Calculated properties

1. SbSc₅Se₅, (100) slab, thickness ≈ 12 Å, indices referred to the ordered cell, Bi substituted for the outermost Sc: LDA CBM depth below vacuum 4.17 eV
2. Mg2CdZnS4 (Cm), (010) surface, 9.9 Å film: GGA-PBEsol CBM depth below vacuum 3.67 eV
3. SnGeSSe (Pmmn), (100) surface, 4.0 Å film: r²SCAN CBM depth below vacuum 3.70 eV
4. CuO₃Y(010) (No. 57), 12.1 Å thick film: GGA-PBEsol CBM depth below vacuum 4.95 eV
5. BBiO₃(100) (No. 14), 12.4 Å thick film: PBEsol+D3(BJ) CBM depth below vacuum 2.23 eV
6. AlGa₂Li₃O₆(010) (No. 8), 9.2 Å thick film: HSE CBM depth below vacuum 3.46 eV
7. MgO(112̄0) (No. 186), 4.9 Å thick film: HSE CBM depth below vacuum 2.15 eV [lab value: MgO (Fm-3m): electron affinity = 1 eV]
8. Cl₄F₂Rb₂V(110) (No. 12), 22.4 Å thick film: r²SCAN CBM depth below vacuum 5.24 eV
9. Cu₂S₃Zr, neutral S vacancy (next to 2 Cu and 2 Zr) in a sheet, supercell of 36 atoms: mTASK (remark: doubtful) CBM depth below vacuum 4.05 eV
10. ClHOTh (No. 166), free-standing 2D crystal, 3-layer: TM CBM depth below vacuum 3.93 eV
11. Sr2Cu2ZnO2S2 (I4/mmm), (100) surface, 6.0 Å film: LDA CBM depth below vacuum 3.89 eV
12. BaCaSn (Pnma), (001) surface, 19.1 Å film: HSE03 CBM depth below vacuum 1.92 eV
13. AgScTe₂(112̄0) (No. 160), 8.4 Å thick film: HISS+SOC CBM depth below vacuum 3.88 eV
14. Ba₄Br₅Sb(110) (No. 12), 9.5 Å thick film: HSE CBM depth below vacuum 2.05 eV
15. Cd₂S₄SeZn₃(100) (No. 119), 7.9 Å thick film: GGA-PBEsol CBM depth below vacuum 4.03 eV
16. Au₂Se₄SiSr(100) (No. 23), 9.8 Å thick film: r²SCAN+D4 CBM depth below vacuum 3.47 eV
17. Sn2Ge3Se2Te3 (R3m), (11-20) surface, 6.3 Å film: GGA-PBEsol CBM depth below vacuum 4.26 eV
18. BaBiCdF, (100) slab, thickness ≈ 9 Å, indices referred to the ordered cell, Sb substituted for the outermost Bi: AM05 CBM depth below vacuum 1.73 eV
19. SnPtSSe3 (Cm), sheet, 1 layer: TASK (remark: doubtful) CBM depth below vacuum 4.54 eV
20. Cu2SnSSe2 (Cmc21), (110) surface, 5.9 Å film: HISS CBM depth below vacuum 4.48 eV
21. F₆GaY(001) (No. 225), 16.2 Å thick film: r²SCAN CBM depth below vacuum 3.15 eV
22. CrLa₂O₆(001) (No. 15), 16.0 Å thick film: HISS+SOC CBM depth below vacuum 2.68 eV
23. Bi₂ClS₄Sc(010) (No. 12), 5.9 Å thick film: vdW-DF-cx CBM depth below vacuum 4.49 eV
24. Ga₂In₂S₃Se, free-standing 2D crystal: LDA (remark: doubtful) CBM depth below vacuum 4.72 eV
25. AgAuCl₄, free-standing 2D crystal: GGA-PBEsol CBM depth below vacuum 5.72 eV
26. F₃In₂(110) (No. 12), 8.2 Å thick film: HSE CBM depth below vacuum 3.14 eV
27. ordered Sn₀.₅Ge₀.₂₅Si₀.₂₅(010) (No. 6), 14.8 Å layer with hydrogen surface passivation: HSE CBM depth below vacuum 3.55 eV
28. LaO₃Sc(112̄0) (No. 187), 11.9 Å thick film: r²SCAN CBM depth below vacuum 3.85 eV
29. Cs2CaClI3 (Immm), (010) surface, 12.1 Å film: GGA-PBEsol CBM depth below vacuum 1.66 eV
30. CdS₃Te₂Zn₄(010) (No. 44), 6.1 Å thick film: HISS+SOC CBM depth below vacuum 3.44 eV
31. BSe (No. 166), free-standing 2D crystal, 4-layer: rev-vdW-DF2 CBM depth below vacuum 3.24 eV
32. Rb5Cl4I (C2/m), (100) surface, 13.7 Å film: HSE12 CBM depth below vacuum 0.89 eV